First-principles data

1. baddeleyite-type HfO2, S–S complex (S_O–S_O), charge -1, spin 1/2, on the O site with 3 Hf at a mean 2.08 Å and the O site with 3 Hf at a mean 2.08 Å, about C1 symmetry, nucleus: S with 4 Hf at 2.43 to 2.89 Å and 4 O at 2.65 to 2.74 Å, part of the defect, 2.45 Å from the atom with the most spin: r²SCAN on HSE06 geometries net spin on the atom (in its Voronoi cell) 0.008 electrons
2. 4H-SiC, substitutional Ag on the Si site (Ag_Si), 4H polytype, charge -2, spin 1/2, on the hexagonal site of Si, about C1 symmetry, nucleus: Si with 4 C at 1.81 to 1.90 Å, 1.81 Å from the atom with the most spin, mean of 2 alike: r²SCAN on HSE06 geometries net spin on the atom (in its Voronoi cell) 0.002 electrons